DFT results

HgSnBi2(11-20) [R-3m], d_slab = 8.8 Å; DFT (PBEsol); surface energy σ: 0.4 J/m²
ZrCu4Al8 [Immm], neutral interstitial C (C_i), calculated in a cell of 26 atoms; r²SCAN+SOC; density of states N(E) averaged over approximately EF ± 0.4 eV: 0.291 states/eV per atom
Pd2AuSi4 [R-3m]; vdW-DF2; density of states N(E) averaged over approximately EF ± 0.4 eV: 0.322 states/eV per atom
Mg6InGa5 [C2/m]; HSEsol; calculated Eg: 0.0 eV
Sr2Pt3AuSi4 [P-4m2], neutral vacancy on the Si sublattice (V_Si) (site 2 of 3), 40-atom supercell, elemental reference states; HSE06 hybrid DFT (remark: doubtful: it includes the strain energy of another functional's geometry); formation energy E_f: 1.5 eV
BaNi2SnSb [P4/nmm], neutral vacancy on the Ba sublattice (V_Ba), 30-atom supercell, elemental reference states; HSE06 hybrid DFT (remark: doubtful: it includes the strain energy of another functional's geometry); formation energy E_f: 3.7 eV
Ge3Sb2Se2Te4 [Cm], neutral vacancy on the Te sublattice (V_Te) (site 2 of 4), 33-atom supercell, elemental reference states; PET-MAD-S 1.6 (machine-learned potential) (remark: doubtful: it includes the strain energy of another functional's geometry); formation energy E_f: 1.1 eV
Au2As4OF23 [P1]; HSE06+D3(BJ); density of states N(E) averaged over approximately EF ± 0.4 eV: 0.093 states/eV per atom
HfZrSnN [P-6m2]; HSE06 hybrid DFT; density of states N(E) averaged over approximately EF ± 0.4 eV: 0.372 states/eV per atom
K3Na3Bi2 [P3m1], (11-20) surface, 8.4 Å film; HSE06 hybrid DFT; calculated smallest direct gap: 0.295 eV
Ca2CoCuN2 [Pmmm], neutral vacancy on the N sublattice (V_N) (next to 2 Co), 24-atom supercell, elemental reference states; DFT (PBEsol); formation energy E_f: 4.2 eV
rock-salt titanium monocarbide [Fm-3m], Nb at the Ti position (Nb_Ti), 1-in-27 replacement; r²SCAN+SOC; density of states N(E) averaged over approximately EF ± 0.4 eV: 0.146 states/eV per atom
HfMo2N3 [P6_322]; DFT (PBEsol) (remark: without LO-TO splitting); highest phonon wavenumber at q = 0 (without LO–TO splitting): 591 1/cm
Ca2AuGa [Fm-3m]; rMS-RPBEl; calculated Eg: 0.0 eV
Y8GaGe3Te4 [R-3m], Si at the Ge position (Si_Ge), 1-in-6 replacement; DFT (PBEsol); energy of substitution: 0.4 eV
Y6C2N [C2/m], (010) surface, 3.5 Å film; HSE06 hybrid DFT; calculated Eg: 0.0 eV
PtAg3 [Pm-3m], Ga substituting for Ag, 1 in 24; r2SCAN meta-GGA; density of states N(E) averaged over approximately EF ± 0.4 eV: 0.243 states/eV per atom
AuAgF6 [P312]; DD-PBE0; calculated maximum gap around the Fermi energy: 1.259 eV; calculated gap between the highest occupied and lowest unoccupied levels: 1.259 eV
tetragonal perovskite strontium hafnate, H at the O position (H_O) (6-fold site), 1-in-18 replacement; r2SCAN meta-GGA; unit cell dimension a: 5.760 Å; lattice parameter c: 8.261 Å; mean dopant–neighbour distance over the 2 closest atoms: 2.090 Å; change in cell volume per atom: 0.204 %
FeB-type titanium monosilicide; HSE06 hybrid DFT; density of states N(E) averaged over approximately EF ± 0.2 eV: 0.195 states/eV per atom
TaO2I [Cmcm]; HSE06+D3; volume per atom: 19 Å^3/atom
CaFe6Ge6 [P6/mmm], Mo at the Fe position (Mo_Fe), 1-in-18 replacement; DFT (PBEsol) (remark: doubtful); unit cell dimension a: 5.028 Å; lattice parameter c: 8.033 Å; mean dopant–neighbour distance over the 10 closest atoms: 2.584 Å; change in cell volume per atom: 1.878 %
Cu3Si [Pm-3m], (111) surface, 4.2 Å film; HSE03; density of states N(E) averaged over approximately EF ± 0.2 eV: 0.315 states/eV per atom
RbKSe5 [Cm]; HSE06 hybrid DFT; calculated smallest direct gap: 1.906 eV; direction-averaged hole mass mh (harmonic mean): 0.541 m0
Mg12PtIn3 [P4/mmm], Hg at the In position (Hg_In) (site 2 of 2), 1-in-6 replacement; revTPSS; density of states N(E) averaged over approximately EF ± 0.4 eV: 0.413 states/eV per atom
Y4CoAg [C2/c], (100) surface, 8.1 Å film; vdW-DF-C09 (remark: doubtful: it includes the strain energy of another functional's geometry); surface energy σ: 1.4 J/m²
Zr5TaC2N4 [P-6m2], neutral vacancy on the N sublattice (V_N) (6-fold site), calculated in a cell of 48 atoms; HSE06 hybrid DFT; density of states N(E) averaged over approximately EF ± 0.4 eV: 0.206 states/eV per atom
InAl5N3P3 [P3m1], Sb at the P position (Sb_P) (next to 3 Al and 1 In), 1-in-12 replacement; r2SCAN meta-GGA; energy of substitution: 2.4 eV
Sr2Pd3Ge [R-3m]; r2SCAN meta-GGA; density of states N(E) averaged over approximately EF ± 0.4 eV: 0.406 states/eV per atom
RuNi6Zn [P4/mmm], neutral Ru on the Zn site (Ru_Zn), calculated in a cell of 32 atoms; r2SCAN meta-GGA; density of states N(E) averaged over approximately EF ± 0.4 eV: 0.751 states/eV per atom; spin polarization around the Fermi energy: -39.06 %; total spin magnetic moment of the cell: 25.41 Bohr magnetons; maximum local spin moment: 1.730 Bohr magnetons
BaCoTaO5 [C2/c]; N12; magnetization M: 0.5 μB per atom
TaPt6Al [P4/mmm]; r²SCAN+D3(BJ); density of states N(E) averaged over approximately EF ± 0.4 eV: 0.271 states/eV per atom